r2SCAN+rVV10 run on adsorbate-free Si(100) with buckled Si-Si dimers in a p(2×2) arrangement, N atom (bonded to H and 2 Si, and to Si of the surface) of intact adsorbed SiMe3(NHSiMe3), coverage 0.85 × 10¹⁴ cm⁻² (remark: at best metastable, as a reacted form is lower) finished: nitrogen–hydrogen bond length = 1.04 Å, N-Si bond length (min) = 1.84 Å, longest N-Si bond distance = 1.86 Å, adsorbate–substrate bond distance d(N–Si) = 1.98 Å, height along the surface normal, measured from the adsorbate-free slab's topmost heavy atom = 1.6 Å
optB88-vdW//r2SCAN+rVV10 run on bare W(110) surface, reaction [C4H12NSi]* + MoCp2H2 → H* + [C4H12NSi]MoH(C5H5)2* (MoCp2H2 = bis(cyclopentadienyl)dihydridomolybdenum) at a full inhibitor layer of bis(dimethylamino)dimethylsilane (bound by SiMe2(NMe2)2 → SiC4H12N* + C2H6N*; 1.3 per nm²), in-plane cell area 1.48 nm² (remark: not checked against measurements; other bonds change too) finished: reaction energy with the products still adsorbed, referenced to the separated reactants = 0.22 eV
PBEsol on r2SCAN+rVV10 geometries run on substrate-free HfO2 film with a thickness of 8 cation layers, cut parallel to the (110) plane of the polar Pca21 crystal, polar c axis, +1.5% in-plane biaxial strain, unpassivated (remark: not checked against measurements) finished: surface formation energy (mean of both faces, relative to the equally strained crystal) = 1.61 J m⁻², E_rel (ref. bulk m-phase, P21/c, at zero strain) = 550.4 meV per cation, relative energy of the identically strained bulk counterpart (unstrained monoclinic P21/c bulk taken as zero) = 79.5 meV per cation, unsigned vacuum potential jump ΔV_vac between opposite faces = 0.00 eV
r2SCAN+SOC + Boltzmann transport with a constant mean free path run on NbSiAs (P4/nmm, #129), relaxed using the r2SCAN functional (remark: the same calculation in r2SCAN missed its lab check; the mean Hall coefficient's sign depends on the scattering that is assumed) finished: low-field ordinary Hall constant at 295 K for a field applied along the a direction (positive if hole-like) = -2.46 ×10⁻¹⁰ m³/C, ordinary part of the weak-field Hall coefficient at 295 K for H//c (RH < 0 if electron-like) = 14.1 ×10⁻¹⁰ m³/C, 295 K ordinary Hall coeff. (low field, avg. over directions, − for electrons, + for holes) = 3.06 ×10⁻¹⁰ m³/C